Compound; Method; Result
Al0.0625Ga0.9375As0.5Sb0.5/InxAl1−xAs (x = 0.0625) interface, pseudomorphic on InP(001); HSE06+SOC; "conduction band offset Ec(In0.0625Al0.9375As) − Ec(Al0.0625Ga0.9375As0.5Sb0.5) 0.0887 eV; valence band offset Ev(Al0.0625Ga0.9375As0.5Sb0.5) − Ev(In0.0625Al0.9375As) 0.747 eV; calculated Eg(Al0.0625Ga0.9375As0.5Sb0.5) 0.824 eV; calculated Eg(In0.0625Al0.9375As) 1.66 eV"
tetragonal BiOCl(001) on top of cubic CaS(100); r²SCAN+rVV10; "ideal work of separation (W_sep) 0.634 J/m2; shortest interatomic distance across the interface 2.78 Å; interfacial dipole shift 0.794 eV"